triclinic copper sulfate (P1̄)
functional: constrained RPA (on PBEsol's bands without spin)
Hubbard parameter U of the frontier d bands in the constrained random-phase approximation: 2.9 eV
U/W (cRPA, frontier d bands): 3.15
ion-to-ion electron-transfer cost over the orbitals' spread due to hopping: 3.77

monoclinic TiMgSCl₃ (Pc), bands: r2scan
functional: constrained RPA (on r2SCAN's bands without spin)
Hubbard parameter U of the frontier d bands in the constrained random-phase approximation: 3.1 eV
cRPA Hund's coupling J for the frontier d bands: 0.34 eV
U/W (cRPA, frontier d bands): 2.54
ion-to-ion electron-transfer cost over the orbitals' spread due to hopping: 1.43